Computed values

Cr2Au3Cu [P4/mmm] by OFR2 (remark: not the ground state) -> average DOS within approximately ±0.2 eV of the Fermi level 0.675 states/eV per atom, spin polarization near E$_{F}$ 45.89 %, maximum local spin moment 3.533 μB
FeCo$_{2}$Ga [No. 225], P = 6 GPa by DFT (r2SCAN) -> average DOS within approximately ±0.2 eV of the Fermi level 0.329 states/eV per atom, average Fermi velocity 5.580 10⁵ m/s, spin polarization near E$_{F}$ 10.87 %, modulus of rigidity (Hill average) 117.0 GPa, Young's modulus E in the Hill approximation 300.5 GPa, second-order elastic constant C$_{11}$ 322.2 GPa
PdNi$_{3}$B$_{2}$ [No. 42], -2% axial strain in the [100] direction by DFT (LDA) -> average DOS within approximately ±0.2 eV of the Fermi level 0.607 states/eV per atom
SrMoS$_{3}$ [No. 221], P = 3 GPa by r2SCAN+SOC -> average DOS within approximately ±0.2 eV of the Fermi level 0.480 states/eV per atom